{"compound": "Sn5C4Ge", "space_group": "R3m", "method": "SevenNet-l3i5 (machine-learned potential)", "remark": "doubtful: it includes the strain energy of another functional's geometry", "formation energy [eV/atom]": 0.74}
{"compound": "CeZr3", "space_group": "Pm-3m", "method": "PBE", "formation energy [eV/atom]": 0.12}
{"compound": "ordered Sn0.4Si0.6", "space_group": "Imm2", "method": "r2SCAN", "formation energy [eV/atom]": 0.16}
{"compound": "SrPbTi2O6 (strontium lead titanium oxide)", "space_group": "Imm2", "method": "PBE", "formation energy [eV/atom]": -2.72}